Computed values

We ran r²SCAN on monoclinic Y<sub>2</sub>C<sub>3</sub>N<sub>6</sub> in C2/m ((001) plane strained biaxially by +2.4%) and found that its energy relative to the unstrained cell is 6.905 meV/atom and its mean in-plane stress, positive in tension is 3.814 GPa.

When monoclinic Rb<sub>2</sub>Al<sub>2</sub>BiAsH<sub>2</sub> in Pm (uniaxially strained by -0.8% along [010]) is calculated with PBEsol, the energy relative to the unstrained cell is 0.291 meV/atom and the uniaxial stress, positive in tension is -0.430 GPa.

When Cd5SSeTe3 in R3m (under biaxial strain of +3% in the (0001) plane) is calculated with r²SCAN, the energy relative to the unstrained cell is 12.48 meV/atom and the mean in-plane stress, positive in tension is 2.162 GPa.

When orthorhombic AlBiS in Cmc2<sub>1</sub> ((001) plane strained biaxially by -2%) is calculated with PBEsol (remark: doubtful), the energy relative to the unstrained cell is 6.507 meV/atom.

We ran PET-OMAD-S (machine-learned potential) on monoclinic In<sub>3</sub>PAsSb in Pm (under biaxial strain of +2% in the (001) plane, other dimensions fixed) and found that its energy relative to the unstrained cell is 8.479 meV/atom and its mean in-plane stress, positive in tension is 2.217 GPa.

When rhombohedral COS in R3m (under biaxial strain of +2% in the (10-10) plane, other dimensions fixed) is calculated with LDA, the energy relative to the unstrained cell is 0.794 meV/atom and the mean in-plane stress, positive in tension is 0.597 GPa.

When hexagonal InBi in P-6m2 (uniaxially strained by -2% along [0001]) is calculated with PET-OMAD-S (machine-learned potential) (remark: doubtful: it relaxed to a cell whose proportions differ from the given one's by over 8%), the energy relative to the unstrained cell is 1.885 meV/atom and the uniaxial stress, positive in tension is -1.108 GPa.

We ran PET-MAD-S 1.6 (machine-learned potential) on hexagonal Zr<sub>3</sub>O in P6<sub>3</sub>22 ((11-20) plane strained biaxially by +3%) and found that its energy relative to the unstrained cell is 19.94 meV/atom and its mean in-plane stress, positive in tension is 5.422 GPa.

We ran PBEsol on Pb3Hg2S2Te3 in Cm (+0.8% uniaxial strain along [010]) and found that its energy relative to the unstrained cell is 0.193 meV/atom and its uniaxial stress, positive in tension is 0.296 GPa.

When NaSr2Fe2N3 in C2/c (-1.5% uniaxial strain along [100]) is calculated with PET-OMat-S (machine-learned potential), the energy relative to the unstrained cell is 0.612 meV/atom and the uniaxial stress, positive in tension is -0.790 GPa.

We ran PBEsol+D3 on tetragonal Ca<sub>6</sub>SnSiO<sub>2</sub> in P4/mmm ((110) plane strained biaxially by -2.4%) and found that its energy relative to the unstrained cell is 12.41 meV/atom and its mean in-plane stress, positive in tension is -4.270 GPa.

We ran B1WC on cubic HgTe in F-43m (under biaxial strain of -3% in the (110) plane, other dimensions fixed) and found that its energy relative to the unstrained cell is 21.65 meV/atom and its mean in-plane stress, positive in tension is -3.503 GPa.